Calculated properties

Calculations on an O atom (neighbours Zn at 1.92 Å (which has 4 O), Zn at 1.93 Å (4 O), In at 2.25 Å (5 O), In at 2.58 Å (6 O)) in amorphous In-Zn oxide (In:Zn = 1:2) (defect-free, quenched sample 4, 1 eV broadening, energy scale calibrated to ZnO's measured peak) with LAK with a full core hole on r2SCAN geometries (remark: such values missed their lab check; a learned potential made the glass) yield a X-ray absorption onset E$_{onset}$ at the O K edge (0.25 Mb criterion) of 531.04 eV, an O K-edge XAS intensity-weighted average energy (IWAE, 528–548 eV) of 538.50 eV, a X-ray absorption peak energy E$_{p}$ (O K edge, 1st of 3 peaks) of 534.5 eV, an O K-edge XAS peak position (peak 2 of 3) of 539.7 eV and an energy of the 3rd of 3 peaks in the O K-edge XAS spectrum of 545.4 eV. Calculations on an O atom (neighbours Ga at 1.85 Å (which has 4 O), Ga at 1.92 Å (4 O), Ga at 1.94 Å (5 O)) in a-InGaO (In:Ga = 1:2) (defect-free, quenched sample 6, 1 eV broadening, energy scale calibrated to ZnO's measured peak) with r2SCAN with half a core hole (remark: such values missed their lab check; a learned potential made the glass) yield a X-ray absorption onset E$_{onset}$ at the O K edge (0.25 Mb criterion) of 532.69 eV, an O K-edge XAS intensity-weighted average energy (IWAE, 528–548 eV) of 539.46 eV, a X-ray absorption peak energy E$_{p}$ (O K edge, 1st of 3 peaks) of 535.0 eV, an O K-edge XAS peak position (peak 2 of 3) of 538.2 eV and an energy of the 3rd of 3 peaks in the O K-edge XAS spectrum of 541.8 eV. Calculations on an O atom (neighbours Zn at 1.96 Å (which has 4 O), Zn at 1.98 Å (5 O), In at 2.13 Å (5 O), Zn at 2.23 Å (4 O)) in amorphous In-Zn oxide (In:Zn = 1:5) (defect-free, quenched sample 2, 1 eV broadening, energy scale calibrated to ZnO's measured peak) with r2SCAN with a full core hole (remark: such values missed their lab check; a learned potential made the glass) yield a X-ray absorption onset E$_{onset}$ at the O K edge (0.25 Mb criterion) of 531.47 eV, an O K-edge XAS intensity-weighted average energy (IWAE, 528–548 eV) of 538.62 eV, a X-ray absorption peak energy E$_{p}$ (O K edge, 1st of 3 peaks) of 532.9 eV, an O K-edge XAS peak position (peak 2 of 3) of 534.6 eV and an energy of the 3rd of 3 peaks in the O K-edge XAS spectrum of 544.0 eV. Calculations on an O atom (neighbours In at 2.08 Å (which has 5 O), In at 2.10 Å (4 O), In at 2.17 Å (6 O); 2.85 Å from the defect) at an O vacancy (charge 0; the missing O was bonded to 1 In, 1 Ga and 2 Zn; nearest metals Ga at 1.7 Å, Zn at 1.7 Å, In at 2.6 Å, Zn at 2.8 Å and Ga at 3.7 Å) in a-InGaZnO$_{4}$ (cooling rate 3 K/ps) (1 eV broadening, energy scale calibrated to ZnO's measured peak) with LAK with a full core hole on r2SCAN geometries (remark: such values missed their lab check; a learned potential made the glass) yield a X-ray absorption onset E$_{onset}$ at the O K edge (0.25 Mb criterion) of 531.10 eV, an O K-edge XAS intensity-weighted average energy (IWAE, 528–548 eV) of 538.01 eV, a X-ray absorption peak energy E$_{p}$ (O K edge, 1st of 3 peaks) of 532.9 eV, an O K-edge XAS peak position (peak 2 of 3) of 538.7 eV and an energy of the 3rd of 3 peaks in the O K-edge XAS spectrum of 546.5 eV. With LAK with a full core hole on r2SCAN geometries, we obtain for an O atom (neighbours Zn at 1.90 Å (which has 4 O), Zn at 1.95 Å (4 O), Zn at 2.01 Å (4 O), In at 2.16 Å (5 O)) in a-InZnO (In:Zn = 1:3) (defect-free, quenched sample 7, 1 eV broadening, energy scale calibrated to ZnO's measured peak) (remark: such values missed their lab check; a learned potential made the glass) a X-ray absorption onset E$_{onset}$ at the O K edge (0.25 Mb criterion) of 532.12 eV, an O K-edge XAS intensity-weighted average energy (IWAE, 528–548 eV) of 538.50 eV, a X-ray absorption peak energy E$_{p}$ (O K edge, 1st of 2 peaks) of 537.0 eV and an O K-edge XAS peak position (peak 2 of 2) of 541.6 eV. Calculations on an O atom (neighbours Ga at 1.86 Å (which has 4 O), Ga at 1.87 Å (4 O), Zn at 1.98 Å (4 O); 2.4 Å from the defect) at an O vacancy (charge +2; the missing O was bonded to 2 Ga and 1 Zn; nearest metals Zn at 1.7 Å, Ga at 2.2 Å, Ga at 2.6 Å, Ga at 3.1 Å and Zn at 3.1 Å) in a-GaZnO (Ga:Zn = 2:1) (1 eV broadening, energy scale calibrated to ZnO's measured peak) with r2SCAN with half a core hole (remark: such values missed their lab check; a learned potential made the glass; includes a lasting rearrangement of the glass) yield a X-ray absorption onset E$_{onset}$ at the O K edge (0.25 Mb criterion) of 532.94 eV, an O K-edge XAS intensity-weighted average energy (IWAE, 528–548 eV) of 538.84 eV and a photon energy hν of the single maximum in the O K-edge photoabsorption cross-section of 535.5 eV. Calculations on an O atom (neighbours Ga at 1.83 Å (which has 4 O), Zn at 1.98 Å (4 O), In at 2.11 Å (5 O)) in amorphous In-Ga-Zn oxide (In:Ga:Zn = 1:1:2) (defect-free, quenched sample 8, 1 eV broadening, energy scale calibrated to ZnO's measured peak) with r2SCAN with half a core hole (remark: such values missed their lab check; a learned potential made the glass) yield a X-ray absorption onset E$_{onset}$ at the O K edge (0.25 Mb criterion) of 531.60 eV, an O K-edge XAS intensity-weighted average energy (IWAE, 528–548 eV) of 538.89 eV, a X-ray absorption peak energy E$_{p}$ (O K edge, 1st of 2 peaks) of 533.3 eV and an O K-edge XAS peak position (peak 2 of 2) of 536.7 eV. With r2SCAN with a full core hole, we obtain for an O atom (neighbours In at 2.07 Å (which has 6 O), In at 2.07 Å (6 O), In at 2.15 Å (6 O)) in a-InZnO (In:Zn = 5:1) (defect-free, quenched sample 2, 1 eV broadening, energy scale calibrated to ZnO's measured peak) (remark: such values missed their lab check; a learned potential made the glass) a X-ray absorption onset E$_{onset}$ at the O K edge (0.25 Mb criterion) of 531.41 eV, an O K-edge XAS intensity-weighted average energy (IWAE, 528–548 eV) of 537.97 eV, a X-ray absorption peak energy E$_{p}$ (O K edge, 1st of 4 peaks) of 533.6 eV, an O K-edge XAS peak position (peak 2 of 4) of 537.7 eV, an energy of the 3rd of 4 peaks in the O K-edge XAS spectrum of 540.0 eV and a X-ray absorption peak energy E$_{p}$ (O K edge, 4th of 4 peaks) of 543.3 eV. Calculations on an O atom (of a hydroxyl; neighbours Zn at 1.99 Å (which has 4 O), Zn at 2.09 Å (4 O), Zn at 2.10 Å (4 O); H at 0.968 Å; 0.97 Å from the defect) at interstitial H (charge +1; as a hydroxyl; nearest metals Zn at 2.4 Å, Zn at 2.6 Å, Zn at 2.6 Å, Zn at 3.0 Å and Ga at 3.0 Å) in a-GaZnO (Ga:Zn = 1:5) (1 eV broadening, energy scale calibrated to ZnO's measured peak) with LAK with a full core hole on r2SCAN geometries (remark: such values missed their lab check; a learned potential made the glass) yield a X-ray absorption onset E$_{onset}$ at the O K edge (0.25 Mb criterion) of 532.90 eV, an O K-edge XAS intensity-weighted average energy (IWAE, 528–548 eV) of 539.02 eV and a photon energy hν of the single maximum in the O K-edge photoabsorption cross-section of 535.6 eV. With r2SCAN with half a core hole, we obtain for an O atom (neighbours Ga at 1.84 Å (which has 5 O), In at 2.10 Å (5 O), In at 2.52 Å (7 O), In at 2.57 Å (6 O)) in a-InGaO (In:Ga = 2:1) (defect-free, quenched sample 4, 1 eV broadening, energy scale calibrated to ZnO's measured peak) (remark: such values missed their lab check; a learned potential made the glass) a X-ray absorption onset E$_{onset}$ at the O K edge (0.25 Mb criterion) of 531.33 eV, an O K-edge XAS intensity-weighted average energy (IWAE, 528–548 eV) of 538.62 eV, a X-ray absorption peak energy E$_{p}$ (O K edge, 1st of 3 peaks) of 533.0 eV, an O K-edge XAS peak position (peak 2 of 3) of 537.7 eV and an energy of the 3rd of 3 peaks in the O K-edge XAS spectrum of 541.5 eV. Calculations on an O atom (neighbours Ga at 1.82 Å (which has 4 O), In at 2.17 Å (6 O), Ga at 2.24 Å (5 O); 3.92 Å from the defect) at an O vacancy (charge +2; the missing O was bonded to 2 Ga and 1 Zn; nearest metals Ga at 2.2 Å, Zn at 2.5 Å, Ga at 2.9 Å, Ga at 3.0 Å and Ga at 3.2 Å) in In-Ga-Zn oxide (amorphous, 1:4:1 metal atomic ratio) (1 eV broadening, energy scale calibrated to ZnO's measured peak) with r2SCAN with half a core hole (remark: such values missed their lab check; a learned potential made the glass; includes a lasting rearrangement of the glass) yield a X-ray absorption onset E$_{onset}$ at the O K edge (0.25 Mb criterion) of 531.36 eV, an O K-edge XAS intensity-weighted average energy (IWAE, 528–548 eV) of 538.63 eV, a X-ray absorption peak energy E$_{p}$ (O K edge, 1st of 4 peaks) of 532.5 eV, an O K-edge XAS peak position (peak 2 of 4) of 534.8 eV, an energy of the 3rd of 4 peaks in the O K-edge XAS spectrum of 538.4 eV and a X-ray absorption peak energy E$_{p}$ (O K edge, 4th of 4 peaks) of 543.0 eV. Calculations on an O atom (of a hydroxyl; neighbours Zn at 1.96 Å (which has 4 O), Zn at 2.06 Å (4 O), In at 2.22 Å (6 O); H at 0.984 Å; 0.98 Å from the defect) at interstitial H (charge +1; as a hydroxyl; nearest metals Zn at 2.4 Å, Zn at 2.4 Å, In at 2.7 Å, In at 2.9 Å and Ga at 3.0 Å) in In-Ga-Zn oxide (amorphous, 3:1:1 metal atomic ratio) (1 eV broadening, energy scale calibrated to ZnO's measured peak) with r2SCAN with a full core hole (remark: such values missed their lab check; a learned potential made the glass) yield a X-ray absorption onset E$_{onset}$ at the O K edge (0.25 Mb criterion) of 533.85 eV, an O K-edge XAS intensity-weighted average energy (IWAE, 528–548 eV) of 539.64 eV, a X-ray absorption peak energy E$_{p}$ (O K edge, 1st of 3 peaks) of 536.2 eV, an O K-edge XAS peak position (peak 2 of 3) of 538.3 eV and an energy of the 3rd of 3 peaks in the O K-edge XAS spectrum of 546.9 eV. Calculations on an O atom (neighbours Ga at 1.88 Å (which has 4 O), Ga at 1.96 Å (4 O), Zn at 2.15 Å (3 O), In at 2.16 Å (5 O); 2.33 Å from the defect) at an O vacancy (charge 0; the missing O was bonded to 2 In, 1 Ga and 1 Zn; nearest metals Zn at 1.7 Å, Ga at 2.0 Å, In at 2.4 Å, In at 2.6 Å and Ga at 3.2 Å) in In-Ga-Zn oxide (amorphous, 4:1:1 metal atomic ratio) (1 eV broadening, energy scale calibrated to ZnO's measured peak) with r2SCAN with a full core hole (remark: such values missed their lab check; a learned potential made the glass) yield a X-ray absorption onset E$_{onset}$ at the O K edge (0.25 Mb criterion) of 532.39 eV, an O K-edge XAS intensity-weighted average energy (IWAE, 528–548 eV) of 538.57 eV, a X-ray absorption peak energy E$_{p}$ (O K edge, 1st of 3 peaks) of 536.5 eV, an O K-edge XAS peak position (peak 2 of 3) of 538.3 eV and an energy of the 3rd of 3 peaks in the O K-edge XAS spectrum of 544.8 eV. With r2SCAN with half a core hole, we obtain for an O atom (neighbours In at 2.12 Å (which has 6 O), In at 2.17 Å (6 O), In at 2.20 Å (5 O), In at 2.24 Å (7 O)) in a-InGaO (In:Ga = 3:1) (defect-free, quenched sample 6, 1 eV broadening, energy scale calibrated to ZnO's measured peak) (remark: such values missed their lab check; a learned potential made the glass) a X-ray absorption onset E$_{onset}$ at the O K edge (0.25 Mb criterion) of 531.68 eV, an O K-edge XAS intensity-weighted average energy (IWAE, 528–548 eV) of 538.54 eV, a X-ray absorption peak energy E$_{p}$ (O K edge, 1st of 3 peaks) of 533.7 eV, an O K-edge XAS peak position (peak 2 of 3) of 538.1 eV and an energy of the 3rd of 3 peaks in the O K-edge XAS spectrum of 539.9 eV. With LAK with a full core hole on r2SCAN geometries, we obtain for an O atom (neighbours Ga at 1.79 Å (which has 4 O), Ga at 1.88 Å (5 O), Ga at 1.92 Å (6 O)) in non-crystalline Ga$_{2}$O$_{3}$ (defect-free, quenched sample 5, 1 eV broadening, energy scale calibrated to ZnO's measured peak) (remark: such values missed their lab check; a learned potential made the glass) a X-ray absorption onset E$_{onset}$ at the O K edge (0.25 Mb criterion) of 532.97 eV, an O K-edge XAS intensity-weighted average energy (IWAE, 528–548 eV) of 539.20 eV, a X-ray absorption peak energy E$_{p}$ (O K edge, 1st of 3 peaks) of 536.0 eV, an O K-edge XAS peak position (peak 2 of 3) of 539.3 eV and an energy of the 3rd of 3 peaks in the O K-edge XAS spectrum of 542.4 eV. With LAK with a full core hole on r2SCAN geometries, we obtain for an O atom (neighbours Zn at 2.10 Å (which has 4 O), In at 2.19 Å (5 O), Zn at 2.21 Å (5 O), In at 2.30 Å (6 O); 2.35 Å from the defect) at an O vacancy (charge +2; the missing O was bonded to 2 In and 2 Zn; nearest metals Zn at 2.1 Å, In at 2.3 Å, Zn at 2.5 Å, In at 3.0 Å and In at 3.6 Å) in a-InZnO (In:Zn = 1:1) (1 eV broadening, energy scale calibrated to ZnO's measured peak) (remark: such values missed their lab check; a learned potential made the glass; includes a lasting rearrangement of the glass) a X-ray absorption onset E$_{onset}$ at the O K edge (0.25 Mb criterion) of 531.03 eV, an O K-edge XAS intensity-weighted average energy (IWAE, 528–548 eV) of 537.82 eV, a X-ray absorption peak energy E$_{p}$ (O K edge, 1st of 2 peaks) of 532.8 eV and an O K-edge XAS peak position (peak 2 of 2) of 539.3 eV. Calculations on an O atom (of a hydroxyl; neighbours Zn at 2.07 Å (which has 4 O), In at 2.13 Å (6 O), In at 2.19 Å (5 O); H at 0.998 Å; 1.0 Å from the defect) at interstitial H (charge +1; as a hydroxyl; nearest metals Zn at 2.4 Å, Zn at 2.4 Å, In at 2.5 Å, In at 2.6 Å and Ga at 2.7 Å) in In-Ga-Zn oxide (amorphous, 2:1:2 metal atomic ratio) (1 eV broadening, energy scale calibrated to ZnO's measured peak) with LAK with a full core hole on r2SCAN geometries (remark: such values missed their lab check; a learned potential made the glass) yield a X-ray absorption onset E$_{onset}$ at the O K edge (0.25 Mb criterion) of 533.96 eV, an O K-edge XAS intensity-weighted average energy (IWAE, 528–548 eV) of 539.64 eV, a X-ray absorption peak energy E$_{p}$ (O K edge, 1st of 2 peaks) of 535.3 eV and an O K-edge XAS peak position (peak 2 of 2) of 539.1 eV. Calculations on the mean spectrum of 8 random O atoms in In-Ga-Zn oxide (amorphous, 2:1:3 metal atomic ratio) (defect-free, quenched sample 2, 1 eV broadening, energy scale calibrated to ZnO's measured peak) with LAK with a full core hole on r2SCAN geometries (remark: such values missed their lab check; a learned potential made the glass) yield a X-ray absorption onset E$_{onset}$ at the O K edge (0.25 Mb criterion) of 531.92 eV, an O K-edge XAS intensity-weighted average energy (IWAE, 528–548 eV) of 538.38 eV and a photon energy hν of the single maximum in the O K-edge photoabsorption cross-section of 534.7 eV. With LAK with a full core hole on r2SCAN geometries, we obtain for the mean spectrum of 56 random O atoms in In-Ga-Zn oxide (amorphous, 5:1:6 metal atomic ratio) (defect-free, 1 eV broadening, energy scale calibrated to ZnO's measured peak) (remark: such values missed their lab check; a learned potential made the glass) a X-ray absorption onset E$_{onset}$ at the O K edge (0.25 Mb criterion) of 531.60 eV, an O K-edge XAS intensity-weighted average energy (IWAE, 528–548 eV) of 538.37 eV and a photon energy hν of the single maximum in the O K-edge photoabsorption cross-section of 533.9 eV. With LAK with a full core hole on r2SCAN geometries, we obtain for an O atom (of a hydroxyl; neighbours Zn at 2.12 Å (which has 4 O), In at 2.13 Å (5 O), In at 2.25 Å (6 O); H at 1.023 Å; 1.02 Å from the defect) at interstitial H (charge +1; as a hydroxyl; nearest metals In at 2.6 Å, In at 2.7 Å, In at 2.7 Å, Zn at 2.8 Å and In at 2.9 Å) in a-InZnO (In:Zn = 2:1) (1 eV broadening, energy scale calibrated to ZnO's measured peak) (remark: such values missed their lab check; a learned potential made the glass; includes a lasting rearrangement of the glass) a X-ray absorption onset E$_{onset}$ at the O K edge (0.25 Mb criterion) of 533.17 eV, an O K-edge XAS intensity-weighted average energy (IWAE, 528–548 eV) of 539.57 eV, a X-ray absorption peak energy E$_{p}$ (O K edge, 1st of 2 peaks) of 535.3 eV and an O K-edge XAS peak position (peak 2 of 2) of 539.4 eV. Calculations on an O atom (neighbours Zn at 1.83 Å (which has 3 O), Zn at 1.90 Å (4 O), Zn at 1.98 Å (4 O); 2.98 Å from the defect) at an O vacancy (charge +2; the missing O was bonded to 4 Zn; nearest metals Zn at 1.9 Å, Zn at 2.1 Å, Zn at 2.4 Å, Zn at 3.0 Å and Zn at 3.3 Å) in a-GaZnO (Ga:Zn = 1:2) (1 eV broadening, energy scale calibrated to ZnO's measured peak) with r2SCAN with half a core hole (remark: such values missed their lab check; a learned potential made the glass) yield a X-ray absorption onset E$_{onset}$ at the O K edge (0.25 Mb criterion) of 531.09 eV, an O K-edge XAS intensity-weighted average energy (IWAE, 528–548 eV) of 538.90 eV, a X-ray absorption peak energy E$_{p}$ (O K edge, 1st of 4 peaks) of 534.2 eV, an O K-edge XAS peak position (peak 2 of 4) of 536.1 eV, an energy of the 3rd of 4 peaks in the O K-edge XAS spectrum of 541.9 eV and a X-ray absorption peak energy E$_{p}$ (O K edge, 4th of 4 peaks) of 546.0 eV. Calculations on an O atom (neighbours Ga at 1.88 Å (which has 4 O), Ga at 1.89 Å (4 O), Zn at 1.92 Å (4 O)) in a-GaZnO (Ga:Zn = 1:1) (defect-free, quenched sample 6, 1 eV broadening, energy scale calibrated to ZnO's measured peak) with r2SCAN with a full core hole (remark: such values missed their lab check; a learned potential made the glass) yield a X-ray absorption onset E$_{onset}$ at the O K edge (0.25 Mb criterion) of 532.85 eV, an O K-edge XAS intensity-weighted average energy (IWAE, 528–548 eV) of 538.83 eV, a X-ray absorption peak energy E$_{p}$ (O K edge, 1st of 3 peaks) of 534.6 eV, an O K-edge XAS peak position (peak 2 of 3) of 537.6 eV and an energy of the 3rd of 3 peaks in the O K-edge XAS spectrum of 540.9 eV. With r2SCAN with a full core hole, we obtain for an O atom (neighbours In at 2.06 Å (which has 5 O), In at 2.07 Å (5 O), In at 2.08 Å (6 O); 2.41 Å from the defect) at an O vacancy (charge +2; the missing O was bonded to 4 In; nearest metals In at 2.4 Å, In at 2.4 Å, In at 2.6 Å, In at 2.7 Å and Ga at 3.3 Å) in In-Ga-Zn oxide (amorphous, 3:2:1 metal atomic ratio) (1 eV broadening, energy scale calibrated to ZnO's measured peak) (remark: such values missed their lab check; a learned potential made the glass; includes a lasting rearrangement of the glass) a X-ray absorption onset E$_{onset}$ at the O K edge (0.25 Mb criterion) of 531.49 eV, an O K-edge XAS intensity-weighted average energy (IWAE, 528–548 eV) of 538.14 eV, a X-ray absorption peak energy E$_{p}$ (O K edge, 1st of 3 peaks) of 533.4 eV, an O K-edge XAS peak position (peak 2 of 3) of 538.6 eV and an energy of the 3rd of 3 peaks in the O K-edge XAS spectrum of 543.4 eV. With r2SCAN with a full core hole, we obtain for a random O atom in a-InGaO (In:Ga = 1:1) (defect-free) (remark: such values missed their lab check; a learned potential made the glass) a mean of 64 site-resolved O K-edge NEXAFS onsets (threshold of 0.25 Mb, spectra broadened by 1 eV and calibrated to the experimental peak of ZnO) of 532.10 eV, a lowest site-resolved O K-edge NEXAFS onset (64 sites, threshold of 0.25 Mb, spectra broadened by 1 eV and calibrated to the experimental peak of ZnO) of 530.98 eV, an O K-edge XANES onset energy (maximum across 64 sites, 0.25 Mb cross-section criterion, 1 eV broadening, energy scale aligned with the measured ZnO peak) of 533.13 eV, a 1σ spread in the O K-edge onset energy across 64 sites of 0.47 eV, a mean E$_{onset}$ at the O K edge (15 sites bonded to 2 In + 1 Ga, threshold 0.25 Mb, broadening 1 eV, calibrated to expt. ZnO peak) of 531.85 eV and a mean E$_{onset}$ at the O K edge (12 sites bonded to 2 In + 2 Ga, threshold 0.25 Mb, broadening 1 eV, calibrated to expt. ZnO peak) of 532.36 eV. With r2SCAN with half a core hole, we obtain for an O atom (neighbours Zn at 2.08 Å (which has 4 O), In at 2.17 Å (6 O), In at 2.18 Å (6 O), In at 2.29 Å (5 O)) in amorphous In-Ga-Zn oxide (In:Ga:Zn = 5:1:3) (defect-free, quenched sample 5, 1 eV broadening, energy scale calibrated to ZnO's measured peak) (remark: such values missed their lab check; a learned potential made the glass) a X-ray absorption onset E$_{onset}$ at the O K edge (0.25 Mb criterion) of 531.26 eV, an O K-edge XAS intensity-weighted average energy (IWAE, 528–548 eV) of 538.32 eV, a X-ray absorption peak energy E$_{p}$ (O K edge, 1st of 4 peaks) of 533.3 eV, an O K-edge XAS peak position (peak 2 of 4) of 538.0 eV, an energy of the 3rd of 4 peaks in the O K-edge XAS spectrum of 540.8 eV and a X-ray absorption peak energy E$_{p}$ (O K edge, 4th of 4 peaks) of 544.6 eV. Calculations on an O atom (neighbours Ga at 1.89 Å (which has 5 O), Ga at 1.92 Å (5 O), Ga at 2.04 Å (5 O)) in a-GaZnO (Ga:Zn = 5:1) (defect-free, quenched sample 7, 1 eV broadening, energy scale calibrated to ZnO's measured peak) with r2SCAN with half a core hole (remark: such values missed their lab check; a learned potential made the glass) yield a X-ray absorption onset E$_{onset}$ at the O K edge (0.25 Mb criterion) of 532.14 eV, an O K-edge XAS intensity-weighted average energy (IWAE, 528–548 eV) of 539.26 eV, a X-ray absorption peak energy E$_{p}$ (O K edge, 1st of 2 peaks) of 534.5 eV and an O K-edge XAS peak position (peak 2 of 2) of 542.2 eV. Calculations on an O atom (of a hydroxyl; neighbours Ga at 1.96 Å (which has 5 O), Zn at 2.00 Å (4 O); H at 0.976 Å; 0.98 Å from the defect) at interstitial H (charge +1; as a hydroxyl; nearest metals Ga at 2.4 Å, Zn at 2.6 Å, Zn at 2.6 Å, Ga at 2.8 Å and Zn at 3.1 Å) in amorphous In-Ga-Zn oxide (In:Ga:Zn = 1:3:6) (1 eV broadening, energy scale calibrated to ZnO's measured peak) with r2SCAN with a full core hole (remark: such values missed their lab check; a learned potential made the glass) yield a X-ray absorption onset E$_{onset}$ at the O K edge (0.25 Mb criterion) of 533.57 eV, an O K-edge XAS intensity-weighted average energy (IWAE, 528–548 eV) of 539.46 eV, a X-ray absorption peak energy E$_{p}$ (O K edge, 1st of 3 peaks) of 535.8 eV, an O K-edge XAS peak position (peak 2 of 3) of 538.6 eV and an energy of the 3rd of 3 peaks in the O K-edge XAS spectrum of 542.1 eV. With r2SCAN with a full core hole, we obtain for an O atom (of a hydroxyl; neighbours Ga at 1.88 Å (which has 5 O), In at 2.59 Å (6 O); H at 0.968 Å; 0.97 Å from the defect) at interstitial H (charge +1; as a hydroxyl; nearest metals Ga at 2.4 Å, Zn at 2.6 Å, In at 3.0 Å, Ga at 3.1 Å and Zn at 3.3 Å) in In-Ga-Zn oxide (amorphous, 1:3:2 metal atomic ratio) (1 eV broadening, energy scale calibrated to ZnO's measured peak) (remark: such values missed their lab check; a learned potential made the glass) a X-ray absorption onset E$_{onset}$ at the O K edge (0.25 Mb criterion) of 533.02 eV, an O K-edge XAS intensity-weighted average energy (IWAE, 528–548 eV) of 538.93 eV, a X-ray absorption peak energy E$_{p}$ (O K edge, 1st of 2 peaks) of 536.2 eV and an O K-edge XAS peak position (peak 2 of 2) of 538.3 eV. Calculations on an O atom (neighbours Ga at 1.86 Å (which has 4 O), In at 2.08 Å (5 O), In at 2.09 Å (6 O)) in In-Ga-Zn oxide (amorphous, 2:3:1 metal atomic ratio) (defect-free, quenched sample 5, 1 eV broadening, energy scale calibrated to ZnO's measured peak) with r2SCAN with half a core hole (remark: such values missed their lab check; a learned potential made the glass) yield a X-ray absorption onset E$_{onset}$ at the O K edge (0.25 Mb criterion) of 531.73 eV, an O K-edge XAS intensity-weighted average energy (IWAE, 528–548 eV) of 538.93 eV, a X-ray absorption peak energy E$_{p}$ (O K edge, 1st of 3 peaks) of 533.6 eV, an O K-edge XAS peak position (peak 2 of 3) of 539.6 eV and an energy of the 3rd of 3 peaks in the O K-edge XAS spectrum of 544.6 eV. Calculations on an O atom (neighbours Ga at 1.88 Å (which has 5 O), Zn at 1.93 Å (4 O), In at 2.13 Å (5 O); 1.88 Å from the defect) at an O vacancy (charge +2; the missing O was bonded to 2 In and 1 Zn; nearest metals Zn at 2.2 Å, In at 2.3 Å, In at 2.9 Å, Ga at 3.0 Å and In at 3.6 Å) in In-Ga-Zn oxide (amorphous, 10:1:1 metal atomic ratio) (1 eV broadening, energy scale calibrated to ZnO's measured peak) with r2SCAN with half a core hole (remark: such values missed their lab check; a learned potential made the glass) yield a X-ray absorption onset E$_{onset}$ at the O K edge (0.25 Mb criterion) of 531.61 eV, an O K-edge XAS intensity-weighted average energy (IWAE, 528–548 eV) of 538.74 eV, a X-ray absorption peak energy E$_{p}$ (O K edge, 1st of 5 peaks) of 534.7 eV, an O K-edge XAS peak position (peak 2 of 5) of 536.7 eV, an energy of the 3rd of 5 peaks in the O K-edge XAS spectrum of 539.0 eV and a X-ray absorption peak energy E$_{p}$ (O K edge, 4th of 5 peaks) of 542.5 eV.